| Crystal | System | Theory | Remark | Length of the newly formed Mn-S bond in the product [angstrom] |
|---|---|---|---|---|
| α-cristobalite SiO2(101) with 4.9 single silanols per nm² | reaction O-Mn(C5H5)* + H2S → O-Mn(SH)* + CpH (co-reactant's ligand exchange; following O-H* + MnCp2 → O-Mn(C5H5)* + CpH; the grafted Mn is bonded to one O and one OH of the surface), 1.63 nm² cell | r2SCAN+rVV10 | the reference surface isn't in its lowest form; the reference surface relaxed to a lower form | 2.31 |